r2SCAN+U predicts that rhombohedral SrNi(SeO4)2 (R-3) has a computed VBM–CBM gap of 3.86 eV.
r2SCAN gives tetragonal Pd3Te2 (P-42_1m) a bulk modulus K of 88 GPa.
HSE06 fit to orders predicts that orthorhombic FeMoF6 (Imma) (transition: Curie) has a TC^MFA (HSE06 total-energy mapping) of 194 K and a θCW (HSE06, fit to magnetic configurations) of -363 K.
r2SCAN+U gives monoclinic Ba3ZrMo2O9 (C2) an atomic volume of 14.0 Å³/atom.
r2SCAN+rVV10 predicts that triclinic Mg2Sc2Te5 (P-1) has a total magnetic moment per atom of 0.00 Bohr magnetons per atom.
r2SCAN+rVV10 predicts that tetragonal Y2Zn2Se5 (I-4m2) has a ρ_calc of 5.04 g/cm³, an energy relative to the most stable decomposition products of 143 meV atom⁻¹, an energy of cohesion of 4.28 eV atom⁻¹ and an electronic DOS g(EF) of 0.20 per eV per atom.
r2SCANh gives orthorhombic Rh3IrW2O12 (Cmm2) a formation energy per atom of -1.51 eV atom⁻¹.
r2SCAN predicts that tetragonal Ca2GaNbN4 (I-4) has a ρ_calc of 4.23 g/cm³, an energy relative to the most stable decomposition products of 119 meV atom⁻¹ and an energy of cohesion of 5.18 eV atom⁻¹.